First-principles data

gas-phase protolysis TaH3Cp2 + CH3CH2OH → TaH3(CH3CH2O)Cp + CpH / transition-state theory with Eckart tunneling on PBE0-D3(BJ)//ωB97X-D3(BJ) (remark: the same calculation in ωB97M-V missed its lab check on rates; part of the path wasn't followed, so the barrier may be higher) / base-10 logarithm of the limiting high-pressure rate constant k_∞ in cm³ molecule⁻¹ s⁻¹ at 100 °C -32.2 / base-10 logarithm of the limiting high-pressure rate constant k_∞ in cm³ molecule⁻¹ s⁻¹ at 200 °C -28.5 / base-10 logarithm of the limiting high-pressure rate constant k_∞ in cm³ molecule⁻¹ s⁻¹ at 300 °C -26.0 / base-10 logarithm of the limiting high-pressure rate constant k_∞ in cm³ molecule⁻¹ s⁻¹ at 400 °C -24.2
gas-phase dissociative ionization e⁻ + MoCl2(NMe2) → MoCl2 + NMe2⁺ (rearranged) + 2 e⁻ / B2GP-PLYP-D3(BJ)//ωB97X-D3(BJ) (remark: not checked against measurements) / thermochemical threshold at 0 K 9.29 eV
gas-phase dissociation V(OH)(OEt)3 → V(OEt)3 + OH / r²SCAN-D4//ωB97X-D3(BJ) (remark: not checked against measurements) / BDE at 0 K 4.25 eV
gas-phase dissociative electron attachment e⁻ + CoCp(NCMe) → Co(NCMe) + Cp⁻, NCMe: acetonitrile / ωB97M-V//ωB97X-D3(BJ) (remark: not checked against measurements; a ground state's spin is unsure; spin-contaminated) / thermochemical threshold at 0 K 1.98 eV
Cu (Fm3̄m, no. 225), (100) cleavage through a layer of substitutional La on Cu sites, 3.92 La atoms/nm² (1 per 4 primitive surface cells), charge-neutral supercell, cleaved between atomic layers 1.79 Å apart / r²SCAN+rVV10 on r²SCAN geometries (remark: not checked against measurements) / rigid ΔW_sep per La atom (doped minus pure crystal) -1.57 eV / rigid-block cohesive strength estimated at the separation of maximum traction in r2SCAN 17.6 GPa / estimated change in peak cohesive stress (σ_max − σ_max,pure)/σ_max,pure at the r2SCAN peak-traction opening -30.2 %
dissociation of adsorbed SiH₂I₂ into SiH₂I* and I* on Si-terminated WSi₂(112) (tetragonal phase) bearing 9.6 CO per nm², in-plane cell area 1.24 nm² / RPBE//rev-vdW-DF2 (remark: the surface itself rearranges; the layer rearranges into a lower form than its reference; an adsorbed state may be short-lived; the layer has a lower arrangement that the search missed; the barrier may be too high, as the path starts above the reactants' lowest state; counts from the reactant's rearranged layer; the top may be too high, as its layer is in a higher form than the reactant's; the search may have missed a lower arrangement of the layer; may include a further rebuilding of the surface; the layer is metastable; only an estimate, as no saddle converged; the reactant is unbound in this method, so this means little) / E_a from the adsorbed reactant 1.78 eV
MgO, Zn_Mg, total spin moment of 1 μB in the +1 charge state and 0 μB in the 0 charge state / DD-r²SCAN (remark: such values missed their lab check) / lattice relaxation energy in charge state +1, starting from the relaxed structure of charge state 0 0.87 eV / Huang–Rhys factor S for relaxation in charge state +1 from the geometry of charge state 0 13 / effective phonon energy ħΩ in charge state +1, along the +1/0 configuration coordinate 54 meV / lattice relaxation energy in charge state 0, starting from the relaxed structure of charge state +1 1.04 eV / Huang–Rhys factor S for relaxation in charge state 0 from the geometry of charge state +1 15 / effective phonon energy ħΩ in charge state 0, along the +1/0 configuration coordinate 61 meV
amorphous In-Ga oxide (In:Ga = 1:1), Ga atom (bonded to 6 O; to 4 O without the defect; 3.82 Å from the defect) at an O vacancy (charge 0; the missing O was bonded to 1 In and 2 Ga; nearest metals In at 1.3 Å, Ga at 1.6 Å, In at 3.5 Å, Ga at 3.5 Å and Ga at 3.5 Å) / HSE06 on r²SCAN geometries (remark: such values missed their lab check; a learned potential made the glass; includes a lasting rearrangement of the glass) / NQCC C_Q for Ga-71 9.2 MHz
Ga DB backed by three As atoms near the GaAs(110)/HfO₂ interface, 1.0 Å into the GaAs from interface 2, the lower (110) face of GaAs against HfO2, total charge 0, reaction: Ga• + H2O → Ga-OH + H / DFT (r2SCAN) (remark: one path at one site in one model; the released atom ends up bonded, not free; the reactants have a lower arrangement; only H's modes are counted; not checked against measurements) / zero-point energy contribution to the forward reaction barrier for hydrogen (¹H) -0.194 eV / change in forward barrier height due to zero-point energy, deuterated -0.137 eV / zero-point energy correction to the reverse barrier for hydrogen -0.082 eV / zero-point energy correction to the reverse barrier for deuterium -0.058 eV / reaction ZPE change, products minus reactants, with ¹H -0.111 eV / ZPE correction to ΔE_rxn with D in place of H -0.079 eV
α-cristobalite SiO2(101) with 2.4 OSiMe3 and 2.4 OH per nm², Si atom (in Cl2Si; bonded to 2 Cl, and to C and Si of the surface) of reacted SiCl2 (turned into CH3Cl2Si (with CH3 from the slab, on Si)), coverage 0.61 per nm² / HSE06 ΔSCF on r²SCAN+rVV10 geometries (remark: not checked against measurements; one of several forms of this termination; other products may be lower) / Si 2p3/2 core-level shift with respect to Si bound to 2 Cl atoms in gaseous SiCl₂ -2.92 eV
amorphous multicomponent oxide with In, Ga and Zn cations in a mole ratio of 3:2:1, In atom (bonded to 6 O; to 5 O without the defect; 2.54 Å from the defect) at an O vacancy (charge +2; the missing O was bonded to 2 In and 1 Ga; nearest metals Ga at 2.3 Å, In at 2.5 Å, In at 2.6 Å, Zn at 2.9 Å and In at 3.1 Å) / HSE06 on r²SCAN geometries (remark: such values missed their lab check, which had only other elements; a learned potential made the glass) / ¹¹⁵In quadrupolar coupling constant C_Q 302 MHz
amorphous In₂O₃, O atom (bonded to 4 In; 3.84 Å from the defect) at an O vacancy (charge +2; the missing O was bonded to 4 In; nearest metals In at 2.3 Å, In at 2.5 Å, In at 2.5 Å, In at 2.7 Å and In at 3.7 Å) / DFT (r2SCAN) (remark: not checked against measurements; a learned potential made the glass; without the cell's charged background, about 0.2 eV higher per unit of positive charge; with the core hole its sign may differ) / O 1s binding energy shift without final-state effects, relative to the O average in the defect-free film 0.25 eV / initial-state O 1s core-level binding energy shift relative to the same atom in the defect-free structure -0.05 eV
O vacancy holding one H in amorphous In-Si oxide (In:Si = 5:1), site-averaged, Fermi level at the conduction band minimum (n-type limit), ½O₂ and ½H₂ references / DFT (r2SCAN) (remark: a learned potential made the glass; not checked against measurements) / formation energy in charge state +1 2.98 eV
amorphous Ga-Zn oxide (Ga:Zn = 2:1), Ga atom (bonded to 4 O; 2.40 Å from the defect) at an O vacancy holding one H (charge +1; as H on metal; the missing O was bonded to 2 Ga and 2 Zn; nearest metals Zn at 1.9 Å, Ga at 1.9 Å, Zn at 2.4 Å, Ga at 2.4 Å and Zn at 3.4 Å) / DFT (r2SCAN) (remark: such values missed their lab check; a learned potential made the glass) / NQCC C_Q for Ga-71 22.5 MHz / quadrupolar asymmetry parameter η_Q 0.80
CHF₃ on GaN(0001) terminated by a 3:1 mix of NH₂ and NH₃ on the top Ga atoms, molecular adsorbate, areal density 0.95 nm⁻² / ωB97M-V//r²SCAN+rVV10 (remark: not checked against measurements; the slab has an unscreened polarization field) / adsorption energy, negative when adsorption is favourable -0.26 eV
bare Ru(0001), band of the C-C stretch of CH bonded to two C and two Ru (mixed with the bend of CH bonded to two C and Ru; the higher in wavenumber of 2 such; one mode per cell) at the reacting site after the step RuCp2 → C10H9Ru* + H* (RuCp2 dissociates at a C-H bond of a ring), 1.0 nm² cell / DFT (PBEsol) (remark: not checked against measurements; the product may have lower forms) / out-of-plane IR intensity per cell 0.0 km/mol
HfO₂/Si(001) interface, O atom (bonded to 1 H at 0.96 Å and 2 Hf at 2.13 to 2.18 Å; bonded to the added H; 2.3 Å into the amorphous HfO2 from the interface) at an O vacancy with added H (charge +1; 1.7 Å into the amorphous HfO2 from the interface) in a stack / hybrid DFT (HSE06) (remark: one small model of the interface; atoms move off their sites; the passivant doesn't stay bonded at the defect) / IAO partial charge on O in the ground state -0.75 e
reaction 7 Al(CH3CH(CH2)CH3)3(g) + RuF5(g) → RuAl2(s) + 5 Al(CH3CH(CH2)CH3)2F(g) + 11 CH3C(CH2)CH3(g) + 11/2 H2(g) / rev-vdW-DF2 (remark: this method missed its lab check, putting depositions too far uphill) / reaction energy without zero-point or thermal corrections -5.87 eV / Gibbs free energy change at 200 °C for gaseous reactants and products each at 1 bar -17.11 eV / Gibbs free energy change at 300 °C for gaseous reactants and products each at 1 bar -19.13 eV / Gibbs free energy change at 400 °C for gaseous reactants and products each at 1 bar -21.15 eV
N-on-O substitution near the SiO₂/polar Al₀.₂₅Ga₀.₇₅N interfaces, interface 2, Al₀.₂₅Ga₀.₇₅N (0001̄) (N face)/amorphous SiO₂, d = 2.5 Å into the SiO₂, site bonded to 2 Si atoms / HISS (remark: one site in one model; shallow levels aren't counted; includes a wider rearrangement of the stack; a more oxidized form may be more stable) / thermodynamically stable charge state for E_F at the Al₀.₂₅Ga₀.₇₅N valence band maximum 3 e / stable charge state at the CBM of Al₀.₂₅Ga₀.₇₅N -1 e
the product complex of the gas-phase protolysis Ru(acac)2(CO)2 + HCl → Ru(acac)Cl(CO)2 + Hacac, singlet; Hacac: acetylacetone (enol), acac: acetylacetonate / PW6B95-D3(BJ)//ωB97X-D3(BJ) (remark: not checked against measurements) / H − H(separated reactants) at 298 K -42.0 kJ/mol
clean Au(111), ordered monolayer of the alcohol C18H38O (R-OH → RO* + ½ H2, R = octadecyl), Γ = 4.58 molecules nm⁻², 1/cell / optB88-vdW on rev-vdW-DF2 geometries (remark: not checked against measurements; noisy by about 0.05 eV; without the herringbone reconstruction) / bare-substrate work function 5.48 eV
amorphous multicomponent oxide with In, Ga and Zn cations in a mole ratio of 5:1:6, Zn atom (bonded to 4 O; 2.60 Å from the defect) at interstitial H (charge -1; as a hydroxyl; nearest metals Zn at 2.5 Å, Zn at 2.6 Å, Ga at 2.6 Å, Zn at 2.7 Å and Zn at 3.0 Å) / HSE06 on r²SCAN geometries (remark: such values missed their lab check; a learned potential made the glass; it may ionize in a larger cell; metals trap two of the electrons, and in HSE06 such forms are almost never as stable as charge +1; includes a lasting rearrangement of the glass) / C_Q(⁶⁷Zn) 19.8 MHz
alpha-Al₂O₃ (R3̄c, no. 167), Zr_Al-Si_Al complex, charge -1, spin 1/2, about C1 symmetry, nucleus: Al with 6 O at 1.73 to 2.03 Å, 2.89 Å from the atom with the most spin / PBEsol on HSE06 geometries (remark: this charge is never the stable one; the isotropic part lacks core polarization) / ²⁷Al isotropic hyperfine coupling constant 46.2 MHz / ²⁷Al dipolar hyperfine coupling b (A_∥ = a_iso + 2b) 0.71 MHz
unsupported (110) slab of rutile SnO₂ (space group P42/mnm) containing 6 cation layers, 2×1, bare, 1 Ti for Sn per cell (43 Å²), dopants in the topmost cation layer / PBEsol on r²SCAN+rVV10 geometries (remark: not checked against measurements) / solution energy (taking up rutile TiO2 and giving off rutile SnO2) -0.198 eV per Ti / doping-induced shift of the dopant-side vacuum level relative to the far-side vacuum level -0.50 eV
β-Si₃N₄(0001) slab capped with 6.0 NH₂/nm² and 6.0 NH/nm², etch step (*N)2(*NH)Si(OH) + HF(g) + H2O(g) → (*N)2SiF(OH)···*NH2 + H2O(g) (HF adding across the Si-N back bond (to *NH), with H2O as the proton's relay), simulation cell of 1.50 nm² / rev-vdW-DF2//r²SCAN+rVV10 (remark: r2SCAN+rVV10 missed its lab check on barriers; a proton is already shared or passed in the adsorbed state) / activation barrier relative to the adsorbed reactants 1.33 eV
gallium zinc oxide (amorphous, 1 Ga per 5 Zn), O atom (bonded to 4 Zn; 2.88 Å from the defect) at an O vacancy holding two H (charge 0; as two H on metals; the missing O was bonded to 1 Ga and 3 Zn; nearest metals Ga at 1.8 Å, Zn at 2.0 Å, Zn at 2.7 Å, Zn at 2.8 Å and Zn at 3.1 Å) / DFT (r2SCAN) (remark: not checked against measurements; a learned potential made the glass; with the core hole its sign may differ) / O 1s binding energy shift without final-state effects, relative to the O average in the defect-free film 0.03 eV / initial-state O 1s core-level binding energy shift relative to the same atom in the defect-free structure 0.19 eV
beta-Ga₂O₃, Re_Ga, charge +1, spin 3/2, on the Ga site with 6 O at a mean 2.00 Å, about Cs symmetry, nucleus: Ga with 6 O at 1.91 to 2.13 Å, 3.11 Å from the atom with the most spin, mean of 2 alike / PBEsol on HSE06 geometries / C_Q(⁶⁹Ga) 10.1 MHz / Voronoi atomic spin population ρ 0.015 electrons
Al-terminated NiAl(100) surface with adsorbed Al(CH₃CH(CH₂)CH₃)F / r²SCAN+rVV10//rev-vdW-DF2 (remark: the same calculation in rev-vdW-DF2 missed its lab check) / ΔE_f [Al(s), CH₄(g), HF(g), H₂(g) reference] -0.36 eV
H-terminated Si(110) (apart from the reaction site), band of the Ge-P stretch of PH2 bonded to Ge (one mode per cell) at the reacting site after the step PH3(g) → PH2* + H* (at two bonded surface atoms (bare Ge and bare Ge)), in-plane cell area of 1.3 nm² / DFT (PBEsol) (remark: not checked against measurements; the product may have lower forms; rough, from few k-points) / I_IR per cell (in-plane, x + y) 0.7 km/mol
polar orthorhombic (Pca21) HfO₂ with Er on 6.25% of the cation sites and compensating vacancies on 1.56% of the O sites, +2% biaxially strained (001) film, disorder represented by a single Hf₃₀Er₂O₆₃ SQS, concerted polarization flip, polar and spacer layers exchanging roles / DFT (PBEsol) (remark: the same calculation in r2SCAN+rVV10 missed its lab check; probably an upper bound; real films switch at far lower fields) / intrinsic coercive field for forward switching, from the steepest slope of the energy path 31.4 MV/cm / E_c,int from the path's maximum slope, backward direction 35.4 MV/cm
the gas-phase abstraction Al(CH3CH(CH3)O)(CH3)2 + F → Al(CH3C(CH3)O)(CH3)2 + HF / ωB97M-V//ωB97X-D3(BJ) / ratio of the Eckart tunneling-corrected to the uncorrected rate constant for the highest TS at 100 °C 1 / ratio of the Eckart tunneling-corrected to the uncorrected rate constant for the highest TS at 200 °C 1 / ratio of the Eckart tunneling-corrected to the uncorrected rate constant for the highest TS at 300 °C 1 / ratio of the Eckart tunneling-corrected to the uncorrected rate constant for the highest TS at 400 °C 1
AlAs (110) surface, otherwise clean, reaction H2(g) + CH3* → H* + CH4(g) (exchange with a surface group; the molecule's H atom bonds to the surface group's C atom, and the rest of the molecule stays on the surface) at a surface Al atom, As-H at a neighbouring site, 1.36 nm² periodic surface cell / ωB97M-V//r²SCAN+rVV10 (remark: not checked against measurements) / precursor-state adsorption energy before reaction (negative = bound) -0.16 eV / E(separated products) − E(separated reactants) 0.17 eV / ΔE_rxn from the separated reactants to the adsorbed products, prior to desorption -0.15 eV / energy of desorption of the gaseous product 0.32 eV